Simulation summary

* trigonal rubidium manganese tin fluoride (Rb3Mn2SnF9) [P-3m1, trigonal]: r2SCAN+U average partial charge on rubidium by Bader partitioning 0.90 e, average partial charge on manganese by Bader partitioning 1.64 e, average partial charge on tin by Bader partitioning 1.65 e, average partial charge on fluorine by Bader partitioning -0.85 e
* Co4RhIr [Immm]: r2SCAN meta-GGA real part of the dielectric function at 633 nm -8.5, imaginary permittivity ε″ at 633 nm 39
* Mg4In5Al [P4/mmm]: r2SCAN meta-GGA mean Bader atomic volume of magnesium 8.2 Å3, mean Bader atomic volume of indium 34.4 Å3, mean Bader atomic volume of aluminum 18.8 Å3
* orthorhombic rubidium potassium zinc hydride (RbKZnH4) [Cmcm, orthorhombic]: r2SCAN meta-GGA average partial charge on rubidium by Bader partitioning 0.81 e, average partial charge on potassium by Bader partitioning 0.82 e, average partial charge on zinc by Bader partitioning 0.61 e, average partial charge on hydrogen by Bader partitioning -0.56 e
* monoclinic cesium thallium magnesium bromide (CsTlMgBr4) [P2_1/m, monoclinic]: r2SCAN+rVV10 volume per atom 35.1 Å3/atom
* hexagonal ScH2Br3 [P6_3/mmc, hexagonal]: r2SCAN+rVV10 electron effective mass m* 1.20 m0
* monoclinic Co2Ni3Rh2 intermetallic [C2/m, monoclinic]: r2SCAN meta-GGA electric field gradient (EFG) Vzz at cobalt nuclei -2.18 ×10²¹ V/m², asymmetry parameter of the electric field gradient at Co 0.49, Co quadrupolar coupling constant CQ (absolute value) 22.2 MHz, highest-frequency Co NQR line 4.63 MHz, electric field gradient (EFG) Vzz at rhodium nuclei -0.66 ×10²¹ V/m², asymmetry parameter of the electric field gradient at Rh 0.03
* monoclinic strontium chromium oxide (Sr2Cr2O7) [C2/m, monoclinic]: r2SCAN+U Pugh's ratio B/G 3.28, P-wave velocity VP 5.06 km s⁻¹, shear-wave speed cs 2.36 km s⁻¹, Debye sound velocity vD 2.65 km s⁻¹, θD 312 K, glass limit of κ_lat 0.85 W/(m·K)